Computed values

compound	symmetry	system	theory	remark	result
isolated slab with 5 metal-atom layers built from bulk ferroelectric Pca21 ZrO<sub>2</sub> in the (111) orientation	-	polar axis along c, each face with 1 × (2 N substituted for 3 O) per 46 Å² surface cell	one-shot HSE06 on r2SCAN+rVV10 orbitals and geometries	not checked against measurements; the k-mesh can miss a band edge	electron affinity χ of the positively poled surface, referenced to the bulk conduction band minimum 1.12 eV
wurtzite aluminum nitride	-	Sc-on-Al substitution neighboring a Sc-on-Al substitution (ScAl–ScAl), lowest formation energy configuration for each q	r2SCAN	not checked against measurements	lowest diagonal component of the elastic dipole tensor in its principal axes, for charge state -1 and a Fermi level at the valence band edge (positive if it swells the crystal) 13.5 eV; intermediate principal value of the elastic dipole tensor (positive = expansive) for charge state -1, Fermi level at the VBM 25.1 eV; elastic dipole tensor, max. principal value (q = -1, E<sub>F</sub> at VBM, > 0 for expansion) 27.7 eV
Mo(N(CH3)2)4 adsorbed on Mo(321) precovered with 10.8 H per nm²	-	1.67 nm² cell	RPBE//rev-vdW-DF2	the same calculation in rev-vdW-DF2 missed its lab check on clean surfaces; an adsorbed state may be short-lived	E<sub>ads</sub> − E<sub>ads</sub>(clean surface), positive if weaker 1.37 eV
α-cristobalite SiO<sub>2</sub>(101) surface with 4.9 single silanol groups per nm²	-	N atom (in C6H18N3Zr; bonded to 2 H and Zr; accepting an H bond from O) of the adsorbed product of the step O-Zr(NEtMe)3* + NH3 → O-Zr(NH2)(NEtMe)2* + HNEtMe (earlier: Zr(NEtMe)4 binds at O-H and loses NEtMe as HNEtMe), coverage = 0.61/nm2	r2SCAN ΔSCF on r2SCAN+rVV10 geometries	not checked against measurements; the product may have lower forms	shift in N 1s core ionisation energy relative to nitrogen attached to 3 H in NH<sub>3</sub> gas -2.18 eV; initial-state contribution to the N 1s core-level shift relative to N bonded to 3 H in gas-phase NH<sub>3</sub> 0.13 eV; final-state contribution to the N 1s core-level shift relative to N bonded to 3 H in gas-phase NH<sub>3</sub> -2.31 eV
cubic Y2O3	Ia-3	Hf on Y's site next to N on O's site, charge -1, C1 symmetry, local vibrational mode: the only one, mainly a stretch of Hf-N	HSE06 at r2SCAN's lattice	its lab check passed, but had no case like this	harmonic frequency 724 cm^-1
amorphous gallium zinc oxide with an atomic Ga:Zn ratio of 5:1	-	Ga atom (with a share of the trapped electrons; neighbours O at 1.87, 1.98 and 2.02 Å; nearest metal Ga at 2.55 Å; 1.49 Å from the defect) at an O vacancy (charge 0; the missing O was bonded to 3 Ga; nearest metals Ga at 1.5 Å, Ga at 1.7 Å, Ga at 2.9 Å, Ga at 3.0 Å and Zn at 3.5 Å)	LAK on r2SCAN geometries	such values missed their lab check; a learned potential made the glass	⁷¹Ga quadrupole coupling C_Q (eQV_zz/h) -25.2 MHz; EFG tensor asymmetry 0.65
HfO<sub>2</sub>(-111) (monoclinic, hydroxylated, 2.3 terminal OH + 2.3 bridging OH + 2.3 H<sub>2</sub>O per nm²)	-	C atom (bonded to H and 2 C; one of 3 alike) of intact adsorbed pyridine, coverage = 0.76/nm2	r2SCAN ΔSCF on r2SCAN+rVV10 geometries	its lab check passed, but had no case like this	binding energy E<sub>b</sub> of the carbon 1s level with respect to the vacuum level of the surface without adsorbates (calibrated to one measured line) 290.65 eV
CrF<sub>3</sub>(01-12) slab at its fivefold-coordinated site	-	reaction Cr(hfac)2* + F* + Hhfac(g) → Cr(hfac)3* + HF(g) at a top Cr atom (originally bonded to 5 F), surface area of 1.27 nm² per cell	HSE06-D3(BJ)//r2SCAN+rVV10	not checked against measurements; a state may be metastable; crowded by its periodic images	energy change on ligand uptake 1.18 eV